Simulation summary

The reaction [C6H6N]* + GaCl3 → Cl* + [C6H6N]GaCl2 at a full inhibitor layer of aniline (bound by aniline + OH* → C6H6N* + H2O; 4.2 per nm²), less one molecule per cell, on amorphous HfO₂ with 6.7 OH/nm² (surface cell area 1.19 nm²) was studied in rev-vdW-DF2//r2SCAN+rVV10 (remark: not checked against measurements; one patch of a glass that a learned potential made), where its reaction energy between isolated reactants and isolated products equals 0.02 eV.